Simulation summary

| crystal | space group | system | method | remark | result | experiment |
|---|---|---|---|---|---|---|
| KNaBa2Br6 | R3 | -0.75% biaxial strain parallel to (0001) | evGW@r2SCAN | - | theoretical band gap 7.67 eV | - |
| BaWS4 | I41/a | - | rMS-RPBEl | - | hole mass (harmonic mean over directions) 1.667 m_e | - |
| BaMnSO | P21/m | -1% biaxial strain in the (010) plane | DFT-PBEsol | doubtful: it relaxed to a cell whose proportions differ from the given one's by over 8% | highest zone-centre vibration of the computed cell 627.1 cm⁻¹; largest spin moment on one atom 3.409 μB; energy relative to the unstrained cell 1.969 meV/atom; mean in-plane stress, positive in tension -1.697 GPa | - |
| In3AlP2As2 | Amm2 | - | PET-MAD-S 1.6 (machine-learned potential) | - | volume 25.6 Å³ per atom | - |
| CdMg4SSe4 | I-4m2 | - | PET-OMAD-S (machine-learned potential) | without LO-TO splitting | highest zone-center phonon 341 cm⁻¹ | - |
| GaAlPN | Pmm2 | - | DFT-HSE06 | doubtful | theoretical band gap 0.36 eV | - |
| AuPbBi | P3m1 | on the lattice of AuSnBi | PET-OMat-S (machine-learned potential) | without LO-TO splitting | highest zone-center phonon 121 cm⁻¹ | - |
| CsCl-type iron monosilicide | - | -2% biaxial strain parallel to (110) | DFT-HSE06 | - | volume 9.7 Å³ per atom | - |
| rhombohedral selenium | R-3 | at a pressure of 8 GPa | rVV10 | - | lowest optical phonon at the zone centre (negative if imaginary) 99.89 cm⁻¹ | - |
| CaHfN2 | P4/nmm | - | r2SCAN+SOC | - | formation energy -1.62 eV per atom | - |
| CaZr2Pd2 | I4/mmm | - | PET-OMAD-S (machine-learned potential) | - | formation energy -0.43 eV per atom | - |
| W4VN5 | P-6m2 | - | MACE-MPA-0 (machine-learned potential) | - | elastic constant C44 164.3 GPa; Poisson's ratio (Hill average) 0.308; longitudinal speed of sound in a polycrystal 6.885 km/s; transverse speed of sound in a polycrystal 3.628 km/s; elastic Debye temperature 567.8 K | - |
| ordered Sn0.25Si0.75 | Pmmn | - | DFT-r2SCAN | without LO-TO splitting | highest zone-center phonon 497 cm⁻¹ | - |
| AlB3N4 | P-4m2 | +1.2% biaxial strain parallel to (001) | GFN1-xTB (tight binding) | - | energy relative to the unstrained cell 3.661 meV/atom; mean in-plane stress, positive in tension 6.694 GPa | - |
| TeSeO6 | R32 | superlattice with a 2 + 2 repeat | DFT-HSE06 | - | theoretical band gap 2.46 eV | - |
| Y4Pd3PtBi4 | P-43m | - | PET-OMat-S (machine-learned potential) | - | lowest optical phonon at the zone centre (negative if imaginary) 74.15 cm⁻¹ | - |
| HfNi2Si2 | I4/mmm | - | DFT-r2SCAN | - | density of states within about 0.2 eV of the Fermi level 0.487 states/eV per atom; shear modulus (Hill average) 85.85 GPa; Young's modulus (Hill average) 224.0 GPa; elastic constant C11 275.3 GPa; elastic constant C12 126.6 GPa; elastic constant C13 156.6 GPa | - |
| Cu3Au-type MnPt3 | - | - | DFT-PBEsol | - | density of states within about 0.2 eV of the Fermi level 0.820 states/eV per atom; mean Fermi velocity 4.039 10⁵ m/s; spin polarisation near the Fermi level 30.12 %; largest spin moment on one atom 3.768 μB | ordered moment = 3.6 μB (for Mn) |
| GaBP2 | R3m | uniaxially strained by +3% along [1-100] | HSE03 | - | theoretical smallest direct gap 1.560 eV | - |
| α-cristobalite SiO2 | P41212 | +3% uniaxial strain along [001], other dimensions held | HSEsol | - | theoretical band gap 7.36 eV | unstrained SiO2 (phase not stated): band gap = 9.0 eV (300 K) |
| ReFeB2 | Amm2 | using the MnFeB2 cell parameters | DFT-HSE06 | doubtful | lowest optical phonon at the zone centre (negative if imaginary) 222.1 cm⁻¹ | - |
| ZnAlAsSe | R3m | - | GW (G0W0 from HSE06) | - | theoretical band gap 2.90 eV | - |
| CsRbTeF6 | P3 | +1% (0001) biaxial strain, out-of-plane dimension fixed | DFT-r2SCAN | - | static dielectric constant 8.7 | - |
| BaBi2O4 | Cmcm | - | HSE12s | - | theoretical smallest direct gap 2.255 eV; hole mass (harmonic mean over directions) 1.126 m_e | - |